Within optB88-vdW//rev-vdW-DF2, the reaction Mo(C2H5)Cp2Cl* → Mo(C2H4)Cp2Cl* + H* on Mo(110) (remark: the same calculation in rev-vdW-DF2 missed its lab check; the barrier may be far too high, as the path may not begin at the reactant's lowest pose; only an estimate, as no saddle converged) is found to have an activation barrier from the adsorbed reactant of 0.54 eV. RuH$_{2}$(PF$_{3}$)$_{3}$(ads) → RuH$_{2}$(PF$_{3}$)$_{2}$(ads) + PF$_{3}$(ads) on Ru(0001) was studied in r2SCAN+rVV10//rev-vdW-DF2 (remark: the same calculation in rev-vdW-DF2 missed its lab check; an earlier saddle may be higher), where its activation barrier from the adsorbed reactant equals 0.15 eV.